Simulation summary

When ordered BaSb0.5As0.5 (space group Cmcm) is calculated with r2SCAN+rVV10, the formation energy from the elements is -1.21 eV atom⁻¹. When SrNi2In (space group R3m) is calculated with r2SCAN, the formation energy from the elements is -0.15 eV atom⁻¹. When CaZrIrO6 (space group P-31c) is calculated with r2SCAN, the formation energy from the elements is -2.27 eV atom⁻¹. When NaTlBeI4 (space group P2_1/m) is calculated with r2SCAN+rVV10, the formation energy from the elements is -0.89 eV atom⁻¹. When Ni2FeS4 (space group Imma) is calculated with r2SCAN, the formation energy from the elements is -0.49 eV atom⁻¹. When Na2AmF6 (space group P-1) is calculated with r2SCAN, the formation energy from the elements is -3.34 eV atom⁻¹. When YRu2SiC (space group Cmcm) is calculated with r2SCAN, the formation energy from the elements is -0.70 eV atom⁻¹. When Sr3ScAl2O8 (space group C2/c) is calculated with r2SCAN, the formation energy from the elements is -3.19 eV atom⁻¹. When La2Co3Si (space group R-3m) is calculated with r2SCAN, the formation energy from the elements is -0.12 eV atom⁻¹. When WCr2Ga (space group P4/mmm) is calculated with r2SCAN, the formation energy from the elements is 0.05 eV atom⁻¹. We ran r2SCAN on WPd2Cu (space group R3m) and found that its formation energy from the elements is 0.04 eV atom⁻¹. When TlSn2VCl8 (space group P-1) is calculated with r2SCAN+U+rVV10, the formation energy from the elements is -1.25 eV atom⁻¹. When SrSeS2 (space group C2/c) is calculated with r2SCAN+rVV10, the formation energy from the elements is -1.15 eV atom⁻¹. We ran r2SCAN+U on SrVO3 (space group I4/mcm) and found that its formation energy from the elements is -2.95 eV atom⁻¹. When Mo2NCl7 (space group P-1) is calculated with r2SCAN+U+rVV10, the formation energy from the elements is -0.83 eV atom⁻¹. We ran r2SCAN on ScZr2TiN4 (space group P2/m) and found that its formation energy from the elements is -1.98 eV atom⁻¹.